DFT results

formula, symmetry, functional, result
Li3Cd2RhO6, #12, r2SCAN meta-GGA, mean Bader atomic volume of lithium 3.2 Å^3; mean Bader atomic volume of cadmium 14.2 Å^3; mean Bader atomic volume of rhodium 10.1 Å^3; mean Bader atomic volume of oxygen 13.6 Å^3
HfTa4Fe5, #123, r2SCAN meta-GGA, mean Bader atomic volume of hafnium 13.9 Å^3; mean Bader atomic volume of tantalum 14.7 Å^3; mean Bader atomic volume of iron 14.6 Å^3